DFT results

hybrid DFT (HSE06) run on CoInMgCl6 in P312 finished: calculated lowest direct bandgap = 1.793 eV